First-principles data

We ran SCAN on VHf$_{2}$NbO$_{8}$ in Cmm2, #35 and found that its maximum local spin moment is 1.810 μB.

When KVSe2O8 in C2/m (on the lattice of KVS2O8) is calculated with DFT-HSE06, the maximum local spin moment is 1.841 μB.

When FrCrF$_{6}$ in R-3m, #166 (antiferromagnetic order between adjacent (10-11) planes) is calculated with DFT-r2SCAN, the maximum local spin moment is 1.140 μB and the energy difference ΔE relative to the ferromagnetically initialised solution is 7.69 meV per Cr atom.

When PbVS$_{3}$ in Cmc2$_{1}$, #36 (spin-polarized, FM) is calculated with LC-ωPBE, the maximum local spin moment is 1.088 μB.

When α-TiCl$_{3}$ is calculated with DFT (LDA), the maximum local spin moment is 0.874 μB.

When Nb6Cr8Co8Ge7 in Fm-3m is calculated with DFT-PBE, the maximum local spin moment is 0.280 μB.

We ran DFT-r2SCAN on TiMoNbO6 in P-31c (remark: not the ground state) and found that its maximum local spin moment is 2.358 μB.

When CaReF$_{6}$ in R-3, #148 (-0.8% [0001] uniaxial strain) is calculated with B1WC, the maximum local spin moment is 2.597 μB and the median energy of optical excitations is 12.97 eV.

We ran HSE06+D3(BJ) on TiVSn$_{2}$S$_{8}$ in P2/m, #10 and found that its maximum local spin moment is 1.059 μB.

When Fe$_{2}$P$_{2}$O$_{7}$ in C2/m, #12 is calculated with TPSS, the maximum local spin moment is 3.625 μB.

We ran DFT-HSE06 on MnBiO4 in I41/amd (spins up-up-down-down) and found that its maximum local spin moment is 1.843 μB and its E − E(FM start) is -1.524 meV per Mn atom.

When CsRbNiF$_{5}$ in Imm2, #44 is calculated with DFT-r2SCAN, the maximum local spin moment is 0.820 μB.